| crystal | symmetry | case | method | remark | core-level Nb 3d binding-energy shift (relative to Nb on Hf's site at charge +1) [eV] |
|---|---|---|---|---|---|
| monoclinic HfO2 | P21/c | nearest-neighbor Nb_{Hf}–N_{i} pair, charge +2, atom: Nb with 7 O at 2.03 to 2.19 Å and 1 N at 2.07 Å, part of the defect | HSE06 ΔSCF on r2SCAN geometries | such values missed their lab check, which had only other elements | -0.15 |